Formula; Symmetry; System; Theory; Density of states within about 0.2 eV of the Fermi level [states/eV per atom]
Mg2Cu3S4Te; R3m; -; r²SCAN+SOC; 0.641
TaHfV2N4; Pmm2; on the lattice of TaNbV2N4; HSE06 hybrid DFT; 0.363